rhombohedral CsGeI3 (11-20)/cubic CaO (100) stack by r²SCAN+rVV10 with HSE06 band edges => valence offset (film less substrate) 0.190 eV, conduction offset (film less substrate) -4.05 eV
hexagonal NbSe2 (0001) on top of trigonal CaZn2P2 (0001) by r²SCAN+rVV10 => shortest distance across 2.80 Å, interface dipole 0.978 eV
Pmmn Cu3Sn(001) on R-3m CsICl2(01-12) by r²SCAN+rVV10 with HSE06 band edges (remark: this method failed a lab check: a barrier's change between two metals on one substrate) => electron barrier 1.78 eV, hole barrier 1.43 eV
I-42d CuBSe2(101) on R-3m SrCN2(01-12) by r²SCAN+rVV10 => work of separation 0.784 J/m², shortest distance across 1.50 Å, interface dipole 2.33 eV
cubic YH2 (110) on top of tetragonal TiAl3 (112) by r²SCAN+rVV10 => work of separation 1.57 J/m², shortest distance across 2.15 Å, contact potential -2.51 eV
cubic NiAl (110)/cubic RbCl (110) stack by r²SCAN+rVV10 with HSE06 band edges (remark: this method failed a lab check: a barrier's change between two metals on one substrate) => electron barrier 2.83 eV, hole barrier 3.46 eV
Ba2 S4 Ti1 [Pnma, #62] by r²SCAN+rVV10 => work of adhesion to Ag(111) by r2SCAN+rVV10 0.65 J/m²
cubic ScPt3 (100) on top of monoclinic PbTi3O7 (001), lattice match 2 by r²SCAN+rVV10 (remark: this method failed a lab check: work of separation) => work of separation 1.88 J/m²